When Sm2Se2S (Pnma) is calculated with r2SCAN+rVV10, the density is 6.67 g/cm³ and the energy above competing phases is -12 meV/atom.

We ran r²SCAN on cubic SmRh₃ (No. 221) and found that its density is 11.42 g/cm³, its energy above competing phases is 146 meV/atom and its states at Fermi level is 0.84 per eV per atom.

In experiments on HfSiO4 (I41/amd), the density is 6.97 g/cm³ (zircon type (hafnon), synthetic). When HfSiO4 (I41/amd) is calculated with r²SCAN, the density is 6.95 g/cm³ and the cohesive energy is 7.18 eV/atom.

When rhombohedral Sc₃Rh₄Ga (No. 166) is calculated with r²SCAN, the density is 8.17 g/cm³, the energy above competing phases is 20 meV/atom, the cohesive energy is 5.62 eV/atom and the states at Fermi level is 0.17 per eV per atom.

We ran r²SCAN on monoclinic strontium zinc tungstate and found that its density is 6.91 g/cm³, its energy above competing phases is -13 meV/atom and its cohesive energy is 5.70 eV/atom.

When monoclinic Pd₂Pt₈Zn (No. 12) is calculated with r²SCAN, the density is 18.48 g/cm³, the energy above competing phases is 9 meV/atom, the cohesive energy is 5.17 eV/atom and the states at Fermi level is 1.16 per eV per atom.

When orthorhombic YTh₅ (No. 65) is calculated with r²SCAN, the density is 10.73 g/cm³, the energy above competing phases is 40 meV/atom, the cohesive energy is 5.60 eV/atom and the states at Fermi level is 1.31 per eV per atom.

When triclinic Hf₇VO₁₆ (No. 1) is calculated with r2SCAN0, the density is 9.57 g/cm³ and the energy above competing phases is 29 meV/atom.

When monoclinic CsDyW₂O₈ (No. 13) is calculated with r2SCAN+rVV10, the density is 6.92 g/cm³ and the energy above competing phases is 12 meV/atom.

We ran r²SCAN on monoclinic Sr₄LaO(BO₃)₃ (No. 8) and found that its density is 4.32 g/cm³, its energy above competing phases is 9 meV/atom and its cohesive energy is 6.37 eV/atom.

When tetragonal LaMg₄Ni₂ (No. 136) is calculated with r²SCAN, the density is 4.19 g/cm³, the energy above competing phases is 46 meV/atom, the cohesive energy is 2.99 eV/atom and the states at Fermi level is 0.50 per eV per atom.

When orthorhombic Ba₂P₂S₅ (No. 29) is calculated with r2SCAN+rVV10, the density is 3.55 g/cm³, the energy above competing phases is 86 meV/atom and the cohesive energy is 4.35 eV/atom.